DFT-r2SCAN gives SiC: 4H-SiC with 1 Al and 2 C added, and 2 Si removed, in charge state −1, structure e77e00 an E_rel (start = 0) of -4.80 eV.
PBEsol predicts that the (001) face of silicon after addition of 1 arsenic, 2 boron and 1 hydrogen atoms (structure no. 241321) has an E_rel (start = 0) of -4.29 eV.
PBEsol predicts that Ru: the Ru(0001) surface with 3 N and 3 H added, and 1 Ru removed, structure 96cc04 has an E_rel (start = 0) of -0.97 eV.
PBEsol gives TiN: the TiN(001) surface with 1 Al and 2 H added, structure 533273 an E_rel (start = 0) of -6.24 eV.
PBEsol gives Ge: germanium with 2 O and 1 Si added, structure 3ba686 an E_rel (start = 0) of 0.90 eV.
DFT-r2SCAN gives HfO2: monoclinic HfO2 with 1 N, 1 Si and 1 H added, and 1 O removed, in charge state +2, structure e8befc an E_rel (start = 0) of -1.90 eV.
PBEsol predicts that SiO2: α-quartz with 1 C, 1 Na and 1 O added, in charge state +1, structure 92a6f6 has an E_rel (start = 0) of 0.37 eV.
PBEsol predicts that GaN: GaN with 1 Mg, 2 O and 1 H added, and 1 N removed, in charge state −2, structure 6de7c2 has an E_rel (start = 0) of -1.32 eV.
PBEsol predicts that WSe2: monolayer WSe2 with 2 O added and 1 Se removed, structure ba8b6a has an E_rel (start = 0) of 0.00 eV.
DFT-r2SCAN gives AlN: AlN with 1 O and 2 Si added, and 2 Al removed, in charge state −2, structure 1dd866 an E_rel (start = 0) of -2.60 eV.
PBEsol gives MoS2: monolayer MoS2 with 1 Mo, 1 N and 2 O added, and 2 S removed, structure 2edee8 an E_rel (start = 0) of -1.04 eV.
PBEsol gives InSe: monolayer InSe with 1 F and 2 O added, structure cb125a an E_rel (start = 0) of -4.30 eV.